DFT results

crystal	space group	method	remark	directionally averaged hole effective mass (harmonic mean) [m0]
Sc3In2Al3N8	C2/m, #12	PBEsol	doubtful: the differences between the cells may be largely numerical noise or rounding	0.501